- LaY2ScIn4 in No. 166, (10-10)-oriented surface, 7.6 Å thick film: r2SCAN+SOC N(E) within ~0.2 eV of EF 0.635 states/eV per atom
- MgCu2SnTe4 in P-42m, Sb substituting for Te, 1 in 16: r²SCAN N(E) within ~0.4 eV of EF 0.302 states/eV per atom
- In4Se3S, two-dimensional structure: PET-OMAD-S (machine-learned potential) enthalpy of formation -0.48 eV atom⁻¹
- Cu3AuIn8 in P422: HSE calculated electronic band gap 0.00 eV
- MnPd2O6 in P-31m, sheet, 2 layers: r2SCAN+rVV10 cleavage energy Ecl 0.42 J/m^2
- SrRuNiO6 in No. 149, (11-20)-oriented surface, 7.5 Å thick film: GGA-PBEsol CBM depth below vacuum 5.98 eV
- Sc2TaB2 in C2/c: r²SCAN enthalpy of formation -0.27 eV atom⁻¹
- NiAgAl3 in I4mm: r²SCAN lattice parameter a 2.792 Å, unit-cell edge length c 18.62 Å
- SrZnGa2Sn in No. 44, neutral Ga-site vacancy (VGa) (5-fold site), 25-atom supercell: optB88-vdW N(E) within ~0.4 eV of EF 0.313 states/eV per atom
- CoNi2 in No. 71, (001)-oriented surface, 3.7 Å thick film: MACE-MPA-0 (machine-learned potential) γ_surf 2.33 J/m^2
- weberite (Na2MgAlF7), neutral Na-site vacancy (VNa) (4-fold site), 44-atom supercell: HSE calculated largest eigenvalue gap in the neighborhood of the Fermi level 8.947 eV, calculated ε(lowest unoccupied) − ε(highest occupied) 0.000 eV, total magnetic moment per cell 1 μB, highest spin moment of any atom 0.132 μB
- ZnIn5Te8 in C2, neutral In vacancy (site 2 of 4), 28-atom cell, from the pure elements: LDA (remark: doubtful: it includes the strain energy of another functional's geometry) formation energy E_f 1.04 eV
- AgMnInTe3 in P1: r2SCAN+rVV10 highest spin moment of any atom 4.460 μB
- Al2NP in No. 1: r2SCAN0 calculated electronic band gap 1.79 eV
- FeCo5Pd2 in No. 156, (11-20)-oriented surface, 5.1 Å thick film: EAM (force field) γ_surf 1.97 J/m^2
- La3Bi2Te in No. 164, (11-20)-oriented surface, 4.6 Å thick film: LDA N(E) within ~0.2 eV of EF 0.524 states/eV per atom
- V4MnIr5 in No. 123, Ta substituting for vanadium (Ta_V) (site 2 of 2), dopant: Ta, 25%: GGA-PBEsol lattice parameter a 2.752 Å, unit-cell edge length c 18.25 Å, mean dopant-site bond length (CN = 12) 2.789 Å, change in average atomic volume 4.346 %
- Y2ZrZn3 in No. 164: HSE calculated electronic band gap 0.00 eV
- rock-salt TiC in Fm-3m, Re substituting for Ti, 12.5% Re: GGA-PBEsol N(E) within ~0.4 eV of EF 0.337 states/eV per atom
- CuTa2O6 in No. 44: HSEsol electron band mass 1.68 m_e
- RhCu5 in No. 12, (010)-oriented surface, 3.6 Å thick film: r²SCAN work function 4.83 eV
- CrO2F2 in No. 14, vanadium substituting for Cr, on 1 of 8 sublattice sites: r2SCAN+rVV10 (remark: doubtful: this method may have relaxed the cell to another structure than the given one) lattice parameter a 7.950 Å, cell parameter along the b axis 4.226 Å, unit-cell edge length c 8.194 Å, mean dopant-site bond length (CN = 4) 1.691 Å, change in average atomic volume 0.240 %
- LaCu2Al3 in No. 191, Ag substituting for Cu (AgCu), on 1 of 18 sublattice sites: r2SCAN+rVV10 N(E) within ~0.4 eV of EF 0.289 states/eV per atom
- AgCu2Sn4 in No. 166: GGA-PBEsol (remark: doubtful) N(E) within ~0.2 eV of EF 0.414 states/eV per atom